{"compound": "Mg3NiSc4", "space_group": "Im-3m, cubic", "method": "DFT-PBEsol", "remark": "doubtful: the cell and its end members may not have kept one structure", "ΔH_mix relative to MgSc (Pm-3m) and NiSc (Pm-3m) [meV per atom]": 104.8}